Task: estimate the PBEsol result for SnAlSe in P4/nmm (remark: without LO-TO splitting).
Answer: maximum zone-center phonon frequency (no LO-TO splitting) 190 1/cm

Task: estimate the HSE06 result for WGe2 in I4/mmm (remark: without LO-TO splitting).
Answer: maximum zone-center phonon frequency (no LO-TO splitting) 283 1/cm

Q: What does LDA give for Ca2SnGeS4 in P2/m (remark: without LO-TO splitting)?
A: The maximum zone-center phonon frequency (no LO-TO splitting) is 265 1/cm.

Q: What does MACE-MPA-0 (machine-learned potential) give for TiNbMo3 in R3m (remark: without LO-TO splitting)?
A: The maximum zone-center phonon frequency (no LO-TO splitting) is 260 1/cm.

Q: What does PBEsol give for K2BeO2 in I4/mmm (remark: without LO-TO splitting)?
A: The maximum zone-center phonon frequency (no LO-TO splitting) is 1418 1/cm.

Task: estimate the PET-MAD-S 1.6 (machine-learned potential) result for Ga6P2AsSb3 in P3m1 (remark: without LO-TO splitting).
Answer: maximum zone-center phonon frequency (no LO-TO splitting) 356 1/cm

Task: estimate the PBEsol result for vacancy-ordered double perovskite Cs2RuBr6 (remark: without LO-TO splitting).
Answer: maximum zone-center phonon frequency (no LO-TO splitting) 240 1/cm

Task: estimate the r2SCAN result for Ga3AlPAs3 in Pmm2 (under biaxial strain of -3% in the (001) plane) (remark: without LO-TO splitting).
Answer: maximum zone-center phonon frequency (no LO-TO splitting) 441 1/cm

Q: What does PET-MAD-S 1.6 (machine-learned potential) give for MgGa2GeN4 in I-4 (remark: without LO-TO splitting)?
A: The maximum zone-center phonon frequency (no LO-TO splitting) is 711 1/cm.

Task: estimate the PBEsol result for Mg5HgO6 in P-6m2 (remark: without LO-TO splitting).
Answer: maximum zone-center phonon frequency (no LO-TO splitting) 620 1/cm

Task: estimate the r2SCAN result for RbHgScF6 in P312 (remark: without LO-TO splitting).
Answer: maximum zone-center phonon frequency (no LO-TO splitting) 479 1/cm

Task: estimate the r2SCAN+rVV10 result for Si3Te4 in R-3m (remark: without LO-TO splitting).
Answer: maximum zone-center phonon frequency (no LO-TO splitting) 323 1/cm

Q: What does HSE06 give for MgCu3B in Amm2 (remark: without LO-TO splitting)?
A: The maximum zone-center phonon frequency (no LO-TO splitting) is 516 1/cm.

Task: estimate the HSEsol result for SrCuF4 in I4/mcm (remark: without LO-TO splitting).
Answer: maximum zone-center phonon frequency (no LO-TO splitting) 509 1/cm

Task: estimate the GFN1-xTB (tight binding) result for SnBi2Se2Te2 in R3m (remark: without LO-TO splitting).
Answer: maximum zone-center phonon frequency (no LO-TO splitting) 203 1/cm

Task: estimate the optB88-vdW result for HfSeTe in P3m1 (+3% biaxial strain in the (0001) plane) (remark: without LO-TO splitting).
Answer: maximum zone-center phonon frequency (no LO-TO splitting) 176 1/cm

Task: estimate the r2SCAN result for Sr2MgPbTe4 in P2/m (remark: without LO-TO splitting).
Answer: maximum zone-center phonon frequency (no LO-TO splitting) 175 1/cm

Task: estimate the PBEsol result for AuPbAs in P3m1 (lattice parameters set to AuSnAs values) (remark: without LO-TO splitting).
Answer: maximum zone-center phonon frequency (no LO-TO splitting) 174 1/cm

Task: estimate the PBEsol result for VPd7 in I4/mmm ([110] axis strained uniaxially by +2%) (remark: without LO-TO splitting).
Answer: maximum zone-center phonon frequency (no LO-TO splitting) 231 1/cm

Q: What does Stillinger-Weber (force field) give for Cd5SSe3Te in Imm2 (remark: without LO-TO splitting)?
A: The maximum zone-center phonon frequency (no LO-TO splitting) is 364 1/cm.

Q: What does HSE06 give for SrCdS2O8 in P-3m1 (remark: without LO-TO splitting)?
A: The maximum zone-center phonon frequency (no LO-TO splitting) is 1226 1/cm.

Task: estimate the PET-OMat-S (machine-learned potential) result for SrLaYAg in P4mm (remark: without LO-TO splitting).
Answer: maximum zone-center phonon frequency (no LO-TO splitting) 118 1/cm

Q: What does MEAM (force field) give for Pd3Cu5 in Cmmm (+1.6% uniaxial strain along [001]) (remark: without LO-TO splitting)?
A: The maximum zone-center phonon frequency (no LO-TO splitting) is 205 1/cm.

Task: estimate the MACE-MPA-0 (machine-learned potential) result for LaIrGe2Si in I4mm (remark: without LO-TO splitting).
Answer: maximum zone-center phonon frequency (no LO-TO splitting) 358 1/cm